HfPtSSe3 [#156], under biaxial strain of +3% in the (0001) plane
functional: HSE06+D3
unit-cell edge length a: 3.790 angstrom
c-axis length: 11.40 angstrom
crystal density: 7.522 g/cm^3
mean nearest-neighbour distance: 2.558 angstrom
distance from sulfur to the closest atom in its first coordination shell: 2.559 angstrom
maximum first-shell S–neighbour separation r_max: 2.559 angstrom

Ag2Al2Cu3 [#12], uniaxially strained by -3% along [001], zero transverse strain
functional: HSE06 hybrid DFT
calculated electronic band gap: 0.0 eV

HgMgZn2SeTe3 [Pm]
functional: DD-r2SCANH+SOC
calculated electronic band gap: 1.1 eV

ordered Mg0.4Cd0.6S0.8Se0.2 [#160]
functional: DFT (PBEsol)
remark: without LO-TO splitting
highest optical phonon frequency at Γ: 367 cm⁻¹

P2ScTa [#123]
functional: DFT (PBEsol)
compression modulus: 151 GPa

CrO [#131]
functional: rev-vdW-DF2
remark: not the ground state
lowest zone-center optical phonon frequency (negative if imaginary): 200.9 cm⁻¹

CN2Zr4 [#119]
functional: SOGGA
D(E) averaged from about 0.2 eV below to about 0.2 eV above EF: 0.601 states/eV per atom

NaO2Sc [#166], under 12 GPa pressure
functional: DFT (PBEsol)
average volume per atom: 14 A^3/atom

S3SnSr [#62]
functional: DFT (PBEsol)
remark: without LO-TO splitting
highest optical phonon frequency at Γ: 322 cm⁻¹

Cl2HgO2SnSr [#8]
functional: DFT (PBEsol)
calculated electronic band gap: 2.3 eV

ordered LiIn0.5Al0.5SSe [#5]
functional: MVS
remark: doubtful
reciprocal of the direction-averaged inverse hole effective mass: 0.698 m₀

FeNiP2Pd2 [#115]
functional: r2SCAN meta-GGA
average volume per atom: 13 A^3/atom